{"formula": "bare Mo(110) surface relative to amorphous HfO2 with 6.7 OH nm⁻²", "case": "initial uptake of MoO2Cl2 after the inhibitor butanal (100 Pa; a layer with a one-molecule gap in each cell wherever it stays), partial pressure of the precursor: 10 Pa", "xc": "transition-state theory on optB88-vdW//r²SCAN+rVV10 (no better than guessing on published processes)", "remark": "r2SCAN+rVV10 missed its lab check on sticking probabilities; first steps on ideal surfaces, not a film's selectivity; one patch of a glass that a learned potential made; this approach missed its lab check on selectivity; uptake on HfO2 is rough; uptake on Mo(110) is rough", "log10[uptake rate on Mo(110) / uptake rate on HfO2] at 250 °C": 0.0, "log10[uptake rate on Mo(110) / uptake rate on HfO2] at 400 °C": 0.0, "log10[uptake rate on Mo(110) / uptake rate on HfO2] at 550 °C": -0.4}